{"formula": "C25H20BrNO3", "sg": "P1, triclinic", "case": "under 1.5 GPa", "xc": "rVV10", "lattice parameter a [angstrom]": 6.696, "unit-cell edge length b [angstrom]": 9.765, "cell length c [angstrom]": 15.74, "crystallographic density D_x [g/cm3]": 1.644, "⟨d_NN⟩ [angstrom]": 1.167, "shortest H–neighbor distance in the first coordination shell [angstrom]": 1.082}
{"formula": "Au2Cu3NiIn2", "sg": "Amm2", "xc": "r2SCAN meta-GGA", "lattice parameter a [angstrom]": 4.436, "unit-cell edge length b [angstrom]": 5.594, "cell length c [angstrom]": 9.842, "crystallographic density D_x [g/cm3]": 11.87, "⟨d_NN⟩ [angstrom]": 2.663}
{"formula": "SiCl4", "sg": "I-43m", "case": "at 1.5 GPa", "observed": "SiCl4 (phase not stated) at ambient pressure: density = 1.9 g/cm³ (solid)", "xc": "HSE06+D3", "lattice parameter a [angstrom]": 6.622, "crystallographic density D_x [g/cm3]": 1.943, "⟨d_NN⟩ [angstrom]": 2.008, "shortest Cl–neighbor distance in the first coordination shell [angstrom]": 2.008, "longest Cl–neighbour distance in the first coordination sphere [angstrom]": 2.008, "volume strain ε_V [%]": -20.86}
{"formula": "Y4PtGa3", "sg": "Imm2", "case": "at 1 GPa", "xc": "r2SCAN meta-GGA", "lattice parameter a [angstrom]": 3.949, "unit-cell edge length b [angstrom]": 4.321, "cell length c [angstrom]": 21.71, "crystallographic density D_x [g/cm3]": 6.812, "⟨d_NN⟩ [angstrom]": 2.827, "shortest Pt–neighbor distance in the first coordination shell [angstrom]": 2.771}
{"formula": "Hg7Se5Te2", "sg": "R3m, rhombohedral", "case": "ε_biax = +0.75% in the (0001) plane", "xc": "r2SCAN meta-GGA", "lattice parameter a [angstrom]": 4.493, "cell length c [angstrom]": 75.93, "crystallographic density D_x [g/cm3]": 7.710, "⟨d_NN⟩ [angstrom]": 2.705, "shortest Te–neighbor distance in the first coordination shell [angstrom]": 2.804, "longest Te–neighbour distance in the first coordination sphere [angstrom]": 2.846}
{"formula": "Ba2FePtZn6", "sg": "Fm-3m, cubic", "case": "under 4 GPa", "xc": "r2SCAN meta-GGA", "lattice parameter a [angstrom]": 9.451, "crystallographic density D_x [g/cm3]": 7.221, "⟨d_NN⟩ [angstrom]": 2.504, "shortest Pt–neighbor distance in the first coordination shell [angstrom]": 2.455, "longest Pt–neighbour distance in the first coordination sphere [angstrom]": 2.455, "volume strain ε_V [%]": -5.166}
{"formula": "AlGaSSeTe", "sg": "P1, triclinic", "case": "ε_biax = -1% in the (100) plane", "xc": "r2SCAN meta-GGA", "lattice parameter a [angstrom]": 6.905, "unit-cell edge length b [angstrom]": 7.945, "cell length c [angstrom]": 10.40, "crystallographic density D_x [g/cm3]": 4.223, "⟨d_NN⟩ [angstrom]": 2.334, "shortest Ga–neighbor distance in the first coordination shell [angstrom]": 2.206}
{"formula": "Hf3SSe2Te3", "sg": "P3m1, trigonal", "case": "ε_biax = +1.6% in the (0001) plane", "xc": "r2SCAN+rVV10", "lattice parameter a [angstrom]": 3.892, "cell length c [angstrom]": 19.23, "crystallographic density D_x [g/cm3]": 7.294, "⟨d_NN⟩ [angstrom]": 2.746, "shortest Hf–neighbor distance in the first coordination shell [angstrom]": 2.562, "longest Hf–neighbour distance in the first coordination sphere [angstrom]": 2.867}
{"formula": "Al4LaOs", "sg": "Pmma, orthorhombic", "case": "ε_biax = +1.2% in the (010) plane", "xc": "r2SCAN meta-GGA", "lattice parameter a [angstrom]": 7.908, "unit-cell edge length b [angstrom]": 4.161, "cell length c [angstrom]": 7.184, "crystallographic density D_x [g/cm3]": 6.140, "⟨d_NN⟩ [angstrom]": 2.635, "shortest Os–neighbor distance in the first coordination shell [angstrom]": 2.404}
{"formula": "Tl4MnSnF12", "sg": "R-3m", "case": "-1% biaxial strain in the (0001) plane", "xc": "r2SCAN meta-GGA", "lattice parameter a [angstrom]": 5.990, "cell length c [angstrom]": 29.93, "crystallographic density D_x [g/cm3]": 6.531, "⟨d_NN⟩ [angstrom]": 2.143, "shortest Tl–neighbor distance in the first coordination shell [angstrom]": 2.993, "longest Tl–neighbour distance in the first coordination sphere [angstrom]": 3.105}
{"formula": "Ta5S8", "sg": "C2/m", "case": "at 1.5 GPa", "xc": "r2SCAN+D3(BJ)", "lattice parameter a [angstrom]": 25.14, "unit-cell edge length b [angstrom]": 3.241, "cell length c [angstrom]": 5.722, "crystallographic density D_x [g/cm3]": 8.465, "⟨d_NN⟩ [angstrom]": 2.442, "shortest S–neighbor distance in the first coordination shell [angstrom]": 2.416}
{"formula": "AlBaCuF6", "sg": "P312, trigonal", "case": "under 1.5 GPa", "xc": "HSE06 hybrid DFT", "lattice parameter a [angstrom]": 5.467, "cell length c [angstrom]": 5.238, "crystallographic density D_x [g/cm3]": 4.186, "⟨d_NN⟩ [angstrom]": 1.945, "mean Cu-site bond distance (CN = 6) [angstrom]": 2.233}